{"formula": "reaction CHBr3(g) + e⁻ → CHBr2(g) + Br⁻(g)", "xc": "r2SCAN-D4//ωB97X-D3(BJ)", "remark": "not checked against measurements", "thermodynamic energy threshold E_thr at 0 K [eV]": -0.92}
{"formula": "SiO2(101) surface (α-cristobalite) bearing 4.9 OH/nm² as single silanols", "case": "reaction O-H* + Ir(MeCp)(chd) → O-Ir(chd)* + MeCpH (first ligand exchange; chd = 1,3-cyclohexadiene), periodic surface cell, 1.63 nm²", "xc": "r2SCAN+rVV10", "Bader charge of the reacting O atom at the transition state [e]": -1.58, "Bader charge of the reacting H atom at the transition state [e]": 0.20, "Bader charge of the reacting Ir atom at the transition state [e]": 0.61}
{"formula": "4H-SiC", "sg": "P63mc", "case": "Nb on Si's site, on the quasi-cubic site of Si, net spin 0 μB at charge +1 and 1 μB at charge 0", "xc": "DD-r2SCAN", "remark": "such values missed their lab check", "vertical emission energy for radiative electron capture at charge state +1 [eV]": 0.94, "E_abs for electron photoemission to the conduction band from q = 0 (vertical) [eV]": 1.66, "vertical emission energy for radiative hole capture at charge state 0 [eV]": 1.84, "vertical photoionization energy for hole emission from charge state +1 [eV]": 2.57}
{"formula": "amorphous Al2O3 on monolayer WSe2", "case": "O atom (bonded to 1 H at 0.97 Å and 2 Al at 1.84 to 1.96 Å; 1.3 Å into the amorphous Al2O3 from the interface) in a stack", "xc": "PBEsol ΔSCF on HSE06+D3(BJ) geometries", "remark": "atoms' shifts narrowly missed their lab check; one small model of the interface", "ΔEB(O 1s) referenced to the average line position inside the a-Al2O3 layer [eV]": 1.31, "O 1s XPS shift (initial-state part, referenced to the average peak position inside the amorphous Al2O3 film) [eV]": 1.18, "total minus initial-state O 1s core-level shift (both relative to the mean line inside the amorphous Al2O3) [eV]": 0.13}
{"formula": "two-atom system of uncharged Ne and Cl in free space", "case": "lowest-energy electronic solution found, head-on encounter, energy as ECM", "xc": "scalar-relativistic CCSD(T)", "remark": "not checked against measurements", "classical turning point at 3000 eV [Å]": 0.2251}
{"formula": "fluorinated wurtzite ZnO(10-10) with 11.9 F/nm²", "case": "reaction Zn* + 2 F* + SiCl4(g) → Zn vacancy + ZnFCl(g) + SiFCl3(g) at a top Zn atom (originally bonded to 4 F and 1 O), 1.34 nm^2 surface supercell", "xc": "rev-vdW-DF2//r2SCAN+rVV10", "remark": "r2SCAN+rVV10 missed its lab check on which materials etch; the surface is metastable, as it has a lower form", "ΔE_rxn per atom removed (overall reaction) [eV]": 1.12}
{"formula": "Si0.5Ge0.5(100)-(2×1), with one H on each dimer atom versus amorphous HfO2 with 6.7 OH per nm²", "case": "initial uptake of tetrakis(dimethylamido)hafnium after the inhibitor (dimethylamino)trimethylsilane (100 Pa; a layer with a one-molecule gap in each cell wherever it stays), 10 Pa precursor partial pressure", "xc": "transition-state theory on HSE06-D3(BJ)//r2SCAN+rVV10 (no better than guessing on published processes)", "remark": "r2SCAN+rVV10 missed its lab check on sticking probabilities; first steps on ideal surfaces, not a film's selectivity; one patch of a glass that a learned potential made; this approach missed its lab check on selectivity; uptake on H-terminated SiGe may be too low; uptake on HfO2 is rough", "log10 of the uptake rate on H-terminated SiGe over that on HfO2 (150 °C)": -1.6, "log10 of the uptake rate on H-terminated SiGe over that on HfO2 (250 °C)": -2.5}
{"formula": "gaseous SiBrI⁻", "case": "doublet, anion of: bromoiodosilylene", "xc": "ωB97X-D3(BJ)", "internuclear separation R(Si–Br) [Å]": 2.370, "internuclear separation R(Si–I) [Å]": 2.588, "bromine–silicon–iodine angle [°]": 98}
{"formula": "gaseous YBr⁺", "case": "doublet, cation of: yttrium monobromide", "xc": "ωB97X-D3(BJ)", "internuclear separation R(Y–Br) [Å]": 2.444}
{"formula": "the gas-phase dissociative ionization e⁻ + Pd(CO)4 → Pd(CO)3⁺ + CO + 2 e⁻", "xc": "r2SCAN-D4//ωB97X-D3(BJ)", "remark": "not checked against measurements", "thermodynamic energy threshold E_thr at 0 K [eV]": 9.19}
{"formula": "Os2Al3", "sg": "I4/mmm", "case": "Os on Al's site, site of multiplicity 4 and symmetry 4mm", "xc": "r2SCAN + dilute-defect thermodynamics", "remark": "not checked against measurements; uses lower magnetic states in which it wasn't relaxed", "apparent activation energy of defect formation at 300 °C in the perfectly stoichiometric compound [eV]": 2.04, "apparent defect formation energy at 300 °C, 0.2 at.% excess Al [eV]": 3.37, "apparent defect formation energy at 300 °C, 0.2 at.% excess Os [eV]": 0.70}
{"formula": "H atom transfer from adsorbed CH3C to the Al-terminated Al3Ti(110) surface, leaving CH2C*", "xc": "RPBE//rev-vdW-DF2", "remark": "not checked against measurements", "reaction energy at infinite separation of the adsorbed species [eV]": 0.44}
{"formula": "Ge:ZrO2, tetragonal P42/nmc, 6.25% cation-site substitution with 3.12% O-site vacancies that are not charge-compensated", "case": "zero stress, one Zr30Ge2O62 special quasirandom structure (SQS)", "xc": "HSE06 hybrid DFT", "remark": "not checked against measurements; the tetragonal cell is distorted, and is tetragonal only on average", "shortest lattice parameter of the pseudocubic cell [Å]": 5.081, "intermediate pseudocubic lattice parameter [Å]": 5.085, "longest pseudocubic lattice constant [Å]": 5.206}
{"formula": "β-Si3N4(0001) with 6.0 NH2 and 6.0 NH per nm²", "xc": "r2SCAN+rVV10", "remark": "a thin slab's edges, which may be those of its other face", "E_VBM vs. vacuum level [eV]": -4.24}
{"formula": "gas-phase dissociative ionization e⁻ + Si(NHtBu) → Si⁺ + NHtBu + 2 e⁻", "xc": "ωB97M-V//ωB97X-D3(BJ)", "remark": "not checked against measurements", "thermodynamic energy threshold E_thr at 0 K [eV]": 12.10}
{"formula": "amorphous In-Zn oxide (In:Zn = 1:5)", "case": "O atom (bonded to 2 In and 2 Zn at 1.99 to 2.27 Å), defect-free, quenched sample 2", "xc": "LAK on r2SCAN geometries", "remark": "such values missed their lab check; a learned potential made the glass", "¹⁷O quadrupolar coupling constant C_Q [MHz]": 2.14}
{"formula": "isolated W adatom on Cu(100) under 1.5% biaxial compressive strain", "xc": "transition-state theory on RPBE with r2SCAN+rVV10's prefactor", "remark": "not checked against measurements; functionals disagree on its spin; the prefactor is assumed, and may be tenfold off", "rate constant kex(25 °C) per path for exchange with a surface atom [s⁻¹]": 18, "rate constant kex(100 °C) per path for exchange with a surface atom [s⁻¹]": 3200, "rate constant kex(250 °C) per path for exchange with a surface atom [s⁻¹]": 1.1e+06, "rate constant kex(400 °C) per path for exchange with a surface atom [s⁻¹]": 2.9e+07}
{"formula": "a regular O atom near the interface of amorphous HfO2 on amorphous In2O3", "case": "6.5 Å into the amorphous In2O3 from interface 1, total charge +1, reaction: O-H → H on another O, sought towards the channel's middle", "xc": "r2SCAN + transition-state theory with a kT/h prefactor", "remark": "one path at one site in one model; may include a change elsewhere in the stack; the reactants have a lower arrangement; not checked against measurements", "log10 of the forward rate constant (s⁻¹) from the ZPE-corrected barrier at 125 °C": 8.4, "log10 of the forward rate constant (s⁻¹) from the ZPE-corrected barrier at 400 °C": 10.5}
{"formula": "2×1 reconstruction of the Si0.5Ge0.5 (100) surface terminated with one hydrogen per dimerized atom", "case": "reaction Ge-H* + BCl3 → Ge-Cl* + BHCl2, simulation cell cross-section 1.22 nm²", "xc": "rev-vdW-DF2//r2SCAN+rVV10", "remark": "not checked against measurements; one random arrangement of the alloy", "energy change of reaction from isolated reactants to adsorbed products [eV]": -0.35, "energy of the separated products relative to the separated reactants [eV]": -0.10, "E_des of the gaseous product [eV]": 0.25}
{"formula": "AlN", "case": "interstitial oxygen, charge 0, Cs symmetry, local vibrational mode: the only one", "xc": "r2SCAN meta-GGA", "Δω_harm (¹⁶O → ¹⁸O at the defect O) [cm-1]": -35.1, "harmonic wavenumber shift Δν for ¹⁵N-for-¹⁴N substitution at one nitrogen atom 1.47 Å from the defect's oxygen [cm-1]": -11.1}
{"formula": "dissociative electron attachment to gas-phase CF3COOH producing CF3⁻ and HOCO", "case": "parent molecule: trifluoroacetic acid", "xc": "ωB97M-V//ωB97X-D3(BJ)", "remark": "not checked against measurements", "thermodynamic energy threshold E_thr at 0 K [eV]": 2.10}
{"formula": "polar orthorhombic (Pca21) ZrO2 with N on 3.12% of the anion sites and compensating vacancies on 1.56% of the O sites", "case": "stress-free Zr32O61N2 supercell, uniform polarization switching through the Pbcm phase, oxygen passing through the cation planes", "xc": "r2SCAN meta-GGA", "remark": "the same calculation in r2SCAN+rVV10 missed its lab check; real films switch at far lower fields", "forward-switching intrinsic Ec, from the steepest gradient of the energy–polarization path [MV/cm]": 16.0, "backward intrinsic coercive field (maximum-slope estimate from the switching path) [MV/cm]": 15.1}
{"formula": "LaNi2Si", "sg": "R-3m", "case": "DFT-r2SCAN optimised crystal structure", "xc": "r2SCAN + Boltzmann transport with a constant relaxation time", "remark": "this method missed its lab check on Hall coefficients for a constant mean free path; so anisotropic that a polycrystal's value can lie far from the mean", "normal Hall coefficient at 295 K (low field along a, negative for n-type conduction) [×10⁻¹⁰ m³/C]": 1.75, "initial slope dρ_H/dB of the ordinary Hall resistivity at 295 K for B ∥ c (negative if electron-like) [×10⁻¹⁰ m³/C]": 3.02, "direction-averaged ordinary low-field Hall coefficient RH at 295 K (negative for electrons) [×10⁻¹⁰ m³/C]": 2.18}
{"formula": "α-BW", "sg": "I4_1/amd", "case": "DFT-r2SCAN optimised crystal structure", "xc": "r2SCAN meta-GGA", "G/A (ballistic) across (001) [×10¹⁵ S/m²]": 0.567, "G/A (ballistic) across (100) [×10¹⁵ S/m²]": 0.780, "G/A (ballistic) across (110) [×10¹⁵ S/m²]": 0.753, "G/A (ballistic) across (101) [×10¹⁵ S/m²]": 0.776, "G/A (ballistic) across (111) [×10¹⁵ S/m²]": 0.751}